Calculations on an In atom (bonded to 6 O at 2.08 to 2.60 Å) in amorphous InGaZnO4 of low density (5.53 g/cm³) (defect-free, quenched sample 3) with DFT-r2SCAN (remark: such values missed their lab check, which had only other elements; a learned potential made the glass) yield a nuclear quadrupole interaction constant C_Q(¹¹⁵In) of 144 MHz and an EFG asymmetry parameter η of 0.81.